Simulation summary

formula & symmetry & functional & resistivity times mean free path along worst axis [×10⁻¹⁶ Ω m²] \\
\hline
Ti6TaIr5 & Cmmm & r²SCAN & 23.3 \\